Nb₂O₃ (R3̄), at a temperature of 600 K by r²SCAN -> median mean free path of heat-carrying phonons 44 nm, κ-weighted median phonon speed 3.6 km s⁻¹, median relaxation time of heat-carrying phonons 11 ps